Computed values

[r2SCAN+rVV10] (110) surface of molybdenum with a 2×1 superstructure of oxygen in threefold hollows at half-monolayer coverage, C atom (bonded to 3 H and O; C-O 1.45 Å; one of 2 alike) of intact adsorbed Hf(OMe)4, coverage = 0.89/nm2: shortest C–H bond length = 1.09 Å, largest bonded C–H distance = 1.10 Å, vertical distance above the highest heavy atom of the adsorbate-free surface = 1.7 Å
[transition-state theory on ωB97M-V//r2SCAN+rVV10] (0001)-oriented β-Si3N4 surface exposing 6.0 Si-H sites/nm² and 6.0 NH sites/nm², reaction N-H* + SiMe3(NMe2) → N-SiMe3* + HNMe2 (SiMe3(NMe2) = (dimethylamino)trimethylsilane), 10 Pa gas pressure, 1.50 nm² cell (remark: r2SCAN+rVV10 missed its lab check on sticking probabilities): common logarithm of the net per-site reaction rate in s⁻¹ at 150 °C, competition from other reactions ignored = -23.1, common logarithm of the net per-site reaction rate in s⁻¹ at 250 °C, competition from other reactions ignored = -19.7, common logarithm of the net per-site reaction rate in s⁻¹ at 350 °C, competition from other reactions ignored = -17.3, common logarithm of the net per-site reaction rate in s⁻¹ at 450 °C, competition from other reactions ignored = -15.5
[r2SCAN+rVV10] N impurity at the coincidence-matched Ru(0001)/bilayer-graphene heterointerface, 1 solute per 0.82 nm², 13:16 surface-cell coincidence, twist 13.9°, graphene strain -1% and -1% (remark: not checked against measurements; an idealized interface, with no sites tried inside the graphene; may not be fully relaxed): free-surface segregation energy from an interstitial site in bulk Ru (negative if bound) (solute on the graphene fracture surface) = 2.67 eV
[B2GP-PLYP-D3(BJ)//ωB97X-D3(BJ)] gas-phase dissociation TaEtCl3 → TaCl3 + C2H5 (remark: not checked against measurements; a ground state's spin is unsure): energy required to break the bond at T = 0 K = 2.75 eV
[DFT-LDA] GaN:Sc (8.33 cat%), layered hexagonal structure with the layers fixed flat, wz (0001) in-plane lattice, ε_∥ = +3%, 1 SQS, Ga44Sc4N48 (remark: not checked against measurements): energy relative to the wz film = 362.1 meV per formula unit
[LAK on r2SCAN geometries] In-Ga-Zn oxide (amorphous, 1:3:2 metal atomic ratio), O atom (bonded to 3 Ga at 1.87 to 2.04 Å), defect-free, melt-quenched sample 2 (remark: such values missed their lab check; a learned potential made the glass): ¹⁷O C_Q = 4.34 MHz
[vdW-DF-cx] CsCl-type NiAl(110) / one sheet of 2H-TaS2 / CsCl-type NiAl(110) junction, bottom first, surface-cell ratio 4:5:4, strained no more than 1.4%, each crystal rotated 25° then 25° from the previous one measured between close-packed rows, zigzag rows of the sheet (remark: the same calculation in r2SCAN missed its lab check; an idealized interface): work of adhesion (between the 2H-TaS2 and the upper NiAl) = 1.39 J/m²
[harmonic transition-state theory on optB88-vdW//rev-vdW-DF2] the reaction hfac* + NH3* → Hhfac* + NH2* on Rh(211), Hhfac: hexafluoroacetylacetone (enol), hfac: hexafluoroacetylacetonate (remark: the same calculation in rev-vdW-DF2 missed its lab check on barriers; a lower minimum lies just before the saddle): lg(k_f/s⁻¹) at 200 °C, site-normalised, unit coverages = 2.8, lg(k_f/s⁻¹) at 300 °C, site-normalised, unit coverages = 4.3, lg(k_f/s⁻¹) at 400 °C, site-normalised, unit coverages = 5.3
[r²SCAN] Ga-Y co-doped wurtzite AlN with 4.17% Ga and 4.17% Y on the cation sites, zero pressure, one Al44Ga2Y2N48 SQS, single-domain state (remark: the same calculation in r2SCAN+rVV10 missed its lab check): piezoelectric coefficient d33 = 5.6 pm/V, piezoelectric coefficient d31 = -2.4 pm/V, piezoelectric coefficient d15 = -2.9 pm/V, d33,f of a substrate-clamped film along the c axis = 4.19 pm/V
[dielectric-dependent range-separated hybrid r2SCAN] free-standing GaTe monolayer with Br at the Te site (remark: such values missed their lab check): trap level E_t − E_v (0/+1) = 1.79 eV, trap depth E_c − E_t (0/+1) = 1.04 eV, defect level ε(+1/0) with respect to the vacuum level = -4.30 eV, trap level E_t − E_v (-1/0) = 2.13 eV, trap depth E_c − E_t (-1/0) = 0.71 eV, defect level ε(0/-1) with respect to the vacuum level = -3.96 eV
[DFT-LDA] Mg-Hf co-doped wurtzite GaN with 8.33% Mg and 8.33% Hf on the cation sites, (0001) film, biaxial strain ε = 0%, one quasi-random cation arrangement in a Ga40Mg4Hf4N48 cell (remark: not checked against measurements): static relative permittivity ε_r normal to c at constant strain = 10.11, static dielectric constant along c at fixed strain = 12.22
[CCSD(T)//ωB97X-D3(BJ)] gas-phase DEA reaction GeCl(OH) + e⁻ → Ge(OH)⁻ + Cl (remark: not checked against measurements): thermodynamic threshold energy at 0 K = 3.64 eV
[DD-PBE0] V_O+H complex in a-InZnO with In:Zn = 1:2 (remark: a learned potential made the glass; not checked against measurements; some of its traps are shallow in r2SCAN, and may ionise in a larger cell): site-to-site variation (standard deviation) of the +1/-1 defect level = 0.26 eV, standard deviation among sites of the charge-state transition level (+1/-1), after any energetically downhill hop in either charge state = 0.24 eV
[ωB97M-V/SMD//B3LYP-D4] the first transition state in the aqueous cleavage of the Si-N bond of Si(NHSiH3)2(OH)-NHSiH3 (a cluster model of silicon nitride) by F⁻ with NH4⁺, 3 further explicit waters, etchant at 1 mol/L, its parts already together, associative path; at this point: Si-F forms: Wiberg bond index (WBI) for the Si-N bond to the departing group = 0.53, IAO net charge q(Si) of the central atom = 1.79 e, IAO charge q(N) of the leaving atom = -0.93 e, Si-F WBO (bond being formed) = 0.09
[r2SCAN+rVV10] hydroxyl-terminated alpha-Al2O3 (0001) (15.3 bridging OH per nm²) at a HF coverage of 0.7 per nm², 1.37 nm^2 surface supercell (remark: a rebuilt layer, which a real surface needn't reach): mean net atomic charge (Bader) of added H with 1 O neighbors = 0.57 e, average H–O bond length of added H bonded to 1 O = 0.958 Å
[r²SCAN] zinc-blende ZnS (F-43m), Na on Zn's site next to interstitial H, charge 0, C3v symmetry, local vibrational mode: the 7th highest of 8, mostly of atoms other than the defect's H and Na, in a phonon gap: kinetic energy distribution (KED) fraction for the most strongly contributing of 3 S atoms located 2.53 Å from the defect Na = 0.18, fraction of the mode's kinetic energy on an S atom 2.53 Å from the defect's Na (2nd largest fraction among 3 such atoms) = 0.17, fractional contribution to the mode's kinetic energy from the 3rd largest contributor of 3 sulfur atoms 2.53 Å from the defect's sodium = 0.17, proportion of the vibrational mode's kinetic energy localised on the sodium of the defect = 0.08, largest single-atom fractional contribution to the mode kinetic energy among the 3 Zn neighbors 2.81 Å away from the Na of the defect = 0.07, fraction of the mode's kinetic energy on a Zn atom 2.81 Å from the defect's Na atom (2nd largest fraction among 3 such atoms) = 0.07
[PBEsol + Landauer transport] Mn at the Σ17 (410)[001] symmetric tilt grain boundary in fcc Cu, substitutional at Cu site, 1.26 solute atoms/nm² (remark: the same calculation in r2SCAN missed its lab check on pure metals' clean boundaries; the functionals differ widely on the added resistance; what a magnetic solute adds depends strongly on the functional; may not be converged): spin-up areal resistance = 0.265 fΩ m², AR_↓ = 0.379 fΩ m²
[HSE06-D3(BJ)//r2SCAN+rVV10] pristine wurtzite ZnO(10-10), reaction Zn(hfac)2* + 2 H* (on O) → Zn vacancy holding 2 H + Zn(hfac)2(g) at a top Zn atom (originally bonded to 3 O), 1.34 nm^2 surface supercell (remark: not checked against measurements; a state may be metastable; a structure isn't fully relaxed; crowded by its periodic images): desorption energy of the etching product = 3.10 eV
[DFT-LDA] wurtzite AlN with In on 16.7% of the cation sites, (0001) film at -3% biaxial strain, one quasi-random Al40In8N48 cell (remark: not checked against measurements): cell length a = 3.059 Å, c = 5.163 Å
[HSE06 on r2SCAN geometries] In-Ga-Zn oxide (amorphous, 5:1:3 metal atomic ratio), O atom (bonded to 2 In and 2 Zn; 3.87 Å from the defect) at interstitial H (charge -1; as H on metal; nearest metals In at 1.9 Å, In at 1.9 Å, In at 2.5 Å, In at 2.8 Å and Zn at 3.3 Å) (remark: such values missed their lab check; a learned potential made the glass; usually not the lowest form at this charge): ¹⁷O C_Q = 2.23 MHz
[r2SCAN+rVV10] BF3 adsorbed on bare Ru(0001), coverage 0.99 per nm², intact: surface deformation energy = 0.06 eV, adsorbate preparation energy = 1.12 eV, interaction energy between the distorted adsorbate and distorted surface = -1.54 eV, nonlocal correlation contribution to the adsorption energy (dispersion) = -0.30 eV, change in vibrational zero-point energy (ZPE) due to adsorption = -0.02 eV, highest normal-mode wavenumber of the adsorbate in the harmonic approximation = 1136 cm-1
[r2SCAN+rVV10//rev-vdW-DF2] atomic Cu adsorbed on Al-terminated θ-CuAl2(001) precovered with 4.1 CH3 per nm², cell cross-section 1.46 nm^2 (remark: the same calculation in rev-vdW-DF2 missed its lab check on clean surfaces; the surface itself rearranges; an adsorbed atom has sunk below the surface): formation energy with solid elemental Cu as reference = -0.20 eV, E_ads − E_ads(clean surface), positive if weaker = -0.59 eV
[scalar-relativistic Hartree-Fock] isolated neutral Na–Tl diatomic system, lowest-lying state found, central collision (b = 0), energy in the centre-of-mass frame (remark: not checked against measurements): turning-point distance for a collision energy of 300 eV = 0.787 Å, turning-point distance for a collision energy of 1000 eV = 0.552 Å, turning-point distance for a collision energy of 3000 eV = 0.379 Å
[HSE06 + transition-state theory with a kT/h prefactor] oxygen atom at a regular site near the amorphous Al2O3/amorphous InGaZnO4 interface, 1.4 Å into the amorphous Al2O3 from interface 2, total charge +1, reaction: among the atoms of O-H, a step that breaks In-O, In-O, In-O, Zn-O, O-Al, O-H, Al-O and Al-O and forms In-O, In-O, In-O, O-Al, O-Al and O-H (remark: one path at one site in one model; a more direct path may be much lower; may include a change elsewhere in the stack; the products have a lower arrangement; not checked against measurements): log10 of the backward rate constant in s⁻¹, including ZPE correction, at 125 °C = 0.8, log10 of the backward rate constant in s⁻¹, including ZPE correction, at 400 °C = 6.0
[r²SCAN] a-Ga-Zn-O (cation ratio Ga:Zn = 5:1), O atom (bonded to 2 Ga and 1 Zn; 2.83 Å from the defect) at an O vacancy holding one H (charge +1; as H on metal; the missing O was bonded to 2 Ga and 1 Zn; nearest metals Ga at 1.9 Å, Ga at 2.0 Å, Ga at 3.2 Å, Ga at 3.3 Å and Zn at 3.5 Å) (remark: not checked against measurements; a learned potential made the glass; without the cell's charged background, about 0.2 eV higher per unit of positive charge; with the core hole its sign may differ): ΔE_B(O 1s, initial state) with respect to the pristine-film O average = -0.31 eV, initial-state O 1s core-level binding energy shift relative to the same atom in the defect-free structure = 0.14 eV
[rev-vdW-DF2] the reaction CH3NH* → CH2NH* + H* on Al-terminated RuAl(100) (remark: this method missed its lab check): forward barrier E_a,fwd, referenced to the adsorbed reactant = 1.33 eV
[r2SCAN-D4//ωB97X-D3(BJ)] the gas-phase dissociative electron attachment e⁻ + GaMe3(C2H4) → GaMe2(C2H4) + CH3⁻ (remark: not checked against measurements): thermodynamic threshold energy at 0 K = 2.50 eV
[CCSD(T)//ωB97X-D3(BJ)] the gas-phase dissociative electron attachment e⁻ + SiMe2(NC4H8) → SiMe(NC4H8) + CH3⁻, ligand: pyrrolidino (remark: not checked against measurements): thermodynamic threshold energy at 0 K = 1.93 eV
[ωB97M-V/SMD//B3LYP-D4] aqueous cleavage of the Si-O bond of Si(CH2NH2)(OH)2-OSiH3 (a cluster model of a low-k film or a silane's monolayer) by F⁻, plus 3 explicit H2O, etchant conc. 1 M, proceeding associatively on a path other than the lowest found (remark: this method missed its lab check): activation free energy at 25 °C (largest rise from the reactants or any earlier minimum) = 45.1 kJ mol⁻¹
[r²SCAN] InGaZnO4 (amorphous, quench rate = 3 K/ps), Ga atom (bonded to 4 O; 3.49 Å from the defect) at interstitial H (charge -1; as H on metal; nearest metals In at 1.9 Å, In at 2.0 Å, Ga at 2.7 Å, Ga at 2.8 Å and Zn at 3.0 Å) (remark: such values missed their lab check; a learned potential made the glass; usually not the lowest form at this charge; the sign means little, as η is near 1): ⁷¹Ga quadrupole coupling constant (C_Q) = -14.3 MHz, quadrupolar asymmetry parameter η_Q = 0.94
[HISS] nitrogen-on-oxygen substitutional defect in amorphous indium-gallium-zinc oxide (In:Ga:Zn molar ratio of 1:4:1), at an O site with original Ga–O bond lengths of 1.85, 1.91 and 2.01 Å (remark: a learned potential made the glass; not checked against measurements, and a related check on crystals missed; a single hole may be bound too weakly; one site in one model): effective Hubbard correlation energy U of the defect = -0.57 eV
[PW6B95-D3(BJ)//ωB97X-D3(BJ)] gas-phase reaction Hf(CH3O)(MeCp)2(CH3) + SiH3OH → Hf(OSiH3)(CH3O)(MeCp)2 + CH4, second reactant: a molecular model of a lone silanol, in its smallest model; surface modeled: silica (remark: not checked against measurements): activation enthalpy ΔH‡ at 298 K for the singlet pathway from isolated reactants = 18.2 kJ mol⁻¹